First-principles data

low-density a-InGaZnO₄ (ρ = 4.75 g/cm³), Zn atom (bonded to 4 O at 1.94 to 2.12 Å), defect-free, melt-quenched sample 5 / HSE06 on r2SCAN geometries (remark: such values missed their lab check; a learned potential made the glass) / quadrupole coupling C_Q of ⁶⁷Zn: 24.3 MHz